## CsAu2In2 [I4/mmm]
DFT (r2SCAN) results
volume: 28.4 Å3/atom

## NaSbI4 [C2/m]
AMSET without the carriers' screening of phonons (r²SCAN's bands fitted to HSE06's, with spin-orbit coupling) results
μ<sub>h</sub> (AMSET, 600 K): 1 cm²/Vs
maximum p-type power factor at 600 K from AMSET: 1.7 μW/(cm K²)
S (AMSET, p = 10¹⁹ cm⁻³, T = 600 K): 549 uV/K
peak p-type ZT at 600 K with an assumed lattice thermal conductivity: 0.10
hole drift mobility along the second-best axis at T = 600 K from AMSET: 1 cm²/Vs
inverse hole lifetime due to polar phonons in the impurity-free crystal at 600 K: 1143.1 per ps

## monoclinic Zn<sub>2</sub>Zr<sub>4</sub>O [C2/m, No. 12]
DFT (r2SCAN) results
imaginary part of the interband dielectric function averaged over 800–2500 nm: 22.5
average 700–1350 nm optical absorption per particle volume for a small spherical nanoparticle in water: 5.5 μm² per μm³
average 400–700 nm optical absorption per particle volume for a small spherical nanoparticle in water: 17.5 μm² per μm³

## tetragonal Co<sub>2</sub>LaB<sub>2</sub> [I4/mmm, No. 139]
DFT (r2SCAN) results
heat of formation: -0.44 eV/atom

## tetragonal GeS<sub>2</sub> (germanium disulfide) [I-42d, No. 122]
DFT (r2SCAN) results
hydrostatic piezoelectric coefficient d<sub>h</sub>: 0.0 pC/N
maximum shear piezoelectric coefficient: 12.3 pC/N
k²_max (thickness-shear mode): 0.6 %

## monoclinic SnInAg<sub>5</sub> [C2/c, No. 15]
DFT (r2SCAN) results
modulus of elasticity in shear: 20 GPa
modulus of elasticity in tension: 56 GPa

## rhombohedral Sr<sub>3</sub>ScB<sub>3</sub>O<sub>9</sub> [R-3, No. 148], (02-21)-oriented surface
DFT (r2SCAN) results
E<sub>surf</sub>: 1.08 J/m2

## tetragonal Nb<sub>3</sub>Sr<sub>4</sub>O<sub>10</sub> [I4/mmm, No. 139]
r²SCAN+rVV10 results
reflectance difference between polarizations at 633 nm: 28 points

## rhombohedral ZrBr (zirconium monobromide) [R-3m, No. 166]
optB86b-vdW results
net spin moment: 0.00 Bohr magnetons per atom

## orthorhombic VSr<sub>3</sub>O<sub>6</sub> [Cmc2<sub>1</sub>, No. 36]
DFT (r2SCAN) results
theoretical energy gap: 1.40 eV

## C15 W<sub>2</sub>Zr, spin-orbit: if heavy
Eliashberg theory (on r²SCAN's linear response, with PBEsol's spin-orbit correction) results
superconducting transition temperature from isotropic Eliashberg theory: 0.0 K
anisotropic Eliashberg T<sub>c</sub> (r2SCAN, with any spin-orbit correction): 0.0 K
electron-phonon coupling constant λ: 0.21
logarithmic average phonon frequency ω<sub>log</sub> in r2SCAN, including any spin-orbit correction: 17.9 meV
linear specific heat coefficient γ<sub>el</sub> (r2SCAN, incl. any SOC correction): 3.62 mJ/(mol K²)
λ × mean-squared phonon energy from r2SCAN (SOC correction included, if any): 79 meV²
experiment: superconducting temperature 2.16 K

## B2 nickel monosilicide [Pm-3m, No. 221]
DFT (r2SCAN) results
r2SCAN pairing gap variation over the Fermi surface, with spin-orbit correction if any: 106 %
defect-free London length λ<sub>L</sub> calculated with r2SCAN, including the spin-orbit correction if any: 41 nm
intrinsic coherence length ξ<sub>0</sub> (r²SCAN, SOC-corrected where applicable): 1022 nm
λ × mean-squared phonon energy from r2SCAN (SOC correction included, if any): 166 meV²
logarithmic average phonon frequency ω<sub>log</sub> in r2SCAN, including any spin-orbit correction: 13.5 meV